Computed values

According to r2SCAN meta-GGA, Cs2KCr3Te6 (C2/m) has an average distance from Cs to its 12 nearest neighbors of 3.950 Å and an average distance from K to its 12 nearest neighbors of 3.928 Å.